DFT results

As2GaNb5 [#140] by r2SCAN meta-GGA → net moment 0.00 μB/atom